DFT results

P21/c-phase ZrO2 with an uncompensated oxygen-vacancy concentration of 1.56% of oxygen sites, clamped to the polar phase's (001) plane at -2% biaxial strain, in its own lowest orientation, Zr32O63 cell
functional: r2SCAN+rVV10
effective coordination of Zr atoms: 6.5
average bond length of Zr: 2.122 angstrom
effective coordination of O atoms: 3.4
average bond length of O: 2.122 angstrom

m-ZrO2 (P21/c), clamped to the polar phase's (101) plane at +3% biaxial strain, in its own lowest orientation
functional: r2SCAN+rVV10
effective coordination of Zr atoms: 6.7
average bond length of Zr: 2.131 angstrom
effective coordination of O atoms: 3.4
average bond length of O: 2.128 angstrom